{"compound": "Rb6ZnTe4", "space_group": "P63mc", "method": "r2SCAN, of the electrons alone, at long wavelengths", "birefringence Δn": 0.027, "n": 1.992}